{"formula": "reaction HCHO* → HCO* + H* on Ru(0001) precovered with 1.3 DMPD per nm²", "case": "1.59 nm² cell, dmpd: 2,4-dimethylpentadienyl", "xc": "harmonic transition-state theory on r2SCAN+rVV10//rev-vdW-DF2", "remark": "the same calculation in rev-vdW-DF2 missed its lab check on clean surfaces' barriers; an adsorbed state may be short-lived", "log10 of the backward rate constant in s⁻¹ (300 °C, per site at unit coverages)": 7.1}